Calculated properties

compound; system; theory; remark; result
TiBr on the Al-terminated (110) surface of Al3Ti; -; rev-vdW-DF2; "this method missed its lab check; the program warned about an electronic state"; formation energy (reference species: Ti(s), HBr(g), H2(g)) -1.60 eV
amorphous In-Ga-Zn-O (In:Ga:Zn = 5:1:3); "Zn atom (bonded to 4 O; 3.84 Å from the defect) at an O vacancy (charge 0; the missing O was bonded to 2 In and 2 Zn; nearest metals Zn at 1.7 Å, Zn at 1.8 Å, In at 2.4 Å, In at 2.7 Å and Zn at 2.7 Å)"; r2SCAN; "such values missed their lab check; a learned potential made the glass"; "nuclear quadrupole coupling constant C_Q of ⁶⁷Zn -30.0 MHz; asymmetry parameter η of the electric field gradient tensor 0.19"